Task: estimate the B3LYP-D4/C-PCM result for the first transition state in the aqueous cleavage of the Si-C bond of Si(OH)3-CH2F (a cluster model of a low-k film, as made or after a plasma) by HF (3 further explicit waters, etchant at 1 mol/L, associative path; at this point: Si-F forms and H transfer).
Answer: Si-C bond distance (bond to the leaving group) 1.887 angstrom, imaginary frequency (absolute value) 216 cm^-1, d(Si–F) of the forming bond 2.331 angstrom and angle θ between the incipient bond and the bond to the leaving group (LG) 73 °

Q: What does ωB97X-D3(BJ) give for the ligand-exchange pathway from SiH<sub>2</sub>ClCH<sub>3</sub> + Al(CH<sub>3</sub>)<sub>3</sub> to SiH<sub>2</sub>(CH<sub>3</sub>)<sub>2</sub> + Al(CH<sub>3</sub>)<sub>2</sub>Cl in the gas phase?
A: The new Si–C bond length in the first product is 1.87 angstrom, the BO_Mayer(Si–C) of the new bond in product 1 is 1.10, the Hirshfeld atomic charge of silicon in product 1 is 0.34 e, the Al-Cl distance (new bond, second product) is 2.11 angstrom, the Mayer's bond order for the new aluminum-chlorine bond in the second-listed product is 1.14 and the Hirshfeld (stockholder) charge on the second product's Al atom is 0.58 e.

Q: What does ωB97X-D3(BJ) give for the transition state of the gas-phase ligand exchange Ti(CH3)2Cp2 + Si2H6 → TiH(CH3)Cp2 + CH3SiH2SiH3 (on the singlet surface)?
A: The bond-forming Si···C distance is 2.04 angstrom and the Mayer bond index for the forming Si-C bond is 0.75.

Task: estimate the B3LYP-D4/C-PCM result for the second transition state in the aqueous cleavage of the Si-C bond of Si(OH)2F-CH2SiH3 (a cluster model of SiC or SiCO) by water (helped by ethylenediamine) (3 further explicit waters, etchant at 1 mol/L, associative path; at this point: Si-C breaks and 2 H transfers).
Answer: Si-C bond distance (bond to the leaving group) 2.797 angstrom and imaginary frequency (absolute value) 224 cm^-1

Q: What does B3LYP-D4/C-PCM give for the intermediate in the aqueous cleavage of the Si-C bond of Si(OH)2-CH2 in the ring Si(OH)2CH2(SiH2CH2) (a cluster model of SiC or SiCO) by OH⁻ (3 further explicit waters, etchant at 1 mol/L, associative path; at this point: adduct)?
A: The Si-C bond distance (bond to the leaving group) is 2.021 angstrom.

Task: estimate the ωB97X-D3(BJ) result for the transition state of the gas-phase ligand exchange SiH(CH3)2(N(CH3)2) + AlH3 → SiH2(CH3)(N(CH3)2) + AlH2(CH3) (on the singlet surface).
Answer: length of the breaking Si–C bond 2.30 angstrom, breaking-bond Si-C MBO 0.49, length of the breaking Al–H bond 1.65 angstrom, breaking-bond Al-H MBO 0.48, bond-forming Si···H distance 1.70 angstrom and Mayer bond index for the forming Si-H bond 0.37

Q: What does B3LYP-D4/C-PCM give for the third transition state in the aqueous cleavage of the Si-C bond of SiF3-CH2NH2 (a cluster model of a low-k film, as made or after a plasma) by water (3 further explicit waters, in pure water, associative path; at this point: Si-C breaks and H transfer)?
A: The Si-C bond distance (bond to the leaving group) is 2.445 angstrom and the imaginary frequency (absolute value) is 1133 cm^-1.

Q: What does ωB97X-D3(BJ) give for the gas-phase ligand exchange SiH2(CH2CH3)(N(CH3)2) + Zn(C2H5)2 → SiH(CH2CH3)2(N(CH3)2) + ZnH(C2H5)?
A: The new Si–C bond length in the first product is 1.87 angstrom, the BO_Mayer(Si–C) of the new bond in product 1 is 1.09, the Hirshfeld atomic charge of silicon in product 1 is 0.38 e, the Zn-H distance (new bond, second product) is 1.54 angstrom, the Mayer's bond order for the new zinc-hydrogen bond in the second-listed product is 0.94 and the Hirshfeld (stockholder) charge on the second product's Zn atom is 0.41 e.

Task: estimate the B3LYP-D4/C-PCM result for the second transition state in the aqueous cleavage of the Si-C bond of Si(OH)3-CH3 (a cluster model of a low-k organosilicate) by HF (1 further explicit water, etchant at 1 mol/L, associative path; at this point: Si-C breaks and H transfer).
Answer: Si-C bond distance (bond to the leaving group) 2.047 angstrom and imaginary frequency (absolute value) 1212 cm^-1

Task: estimate the B3LYP-D4/C-PCM result for the first transition state in the aqueous cleavage of the Si-C bond of SiF3-CH2Si(OH)3 (a cluster model of SiC or SiCO) by acid hydrolysis with H3O⁺ (3 further explicit waters, etchant at 1 mol/L, associative path; at this point: Si-O forms and H transfer).
Answer: Si-C bond distance (bond to the leaving group) 1.858 angstrom, imaginary frequency (absolute value) 193 cm^-1, d(Si–O) of the forming bond 2.235 angstrom and angle θ between the incipient bond and the bond to the leaving group (LG) 165 °

Q: What does B3LYP-D4/C-PCM give for the intermediate in the aqueous cleavage of the Si-C bond of Si(OH)3-CH3 (a cluster model of a low-k organosilicate) by HF (4 further explicit waters, etchant at 1 mol/L, associative path; at this point: adduct)?
A: The Si-C bond distance (bond to the leaving group) is 1.865 angstrom, the new Si–F bond length is 1.724 angstrom and the angle subtended at the central atom by the added group and the leaving group is 96 °.

Task: estimate the B3LYP-D4/C-PCM result for the intermediate in the aqueous cleavage of the Si-C bond of Si(OH)3-CH2F (a cluster model of a low-k film, as made or after a plasma) by water (3 further explicit waters, in pure water, associative path; at this point: adduct).
Answer: Si-C bond distance (bond to the leaving group) 1.912 angstrom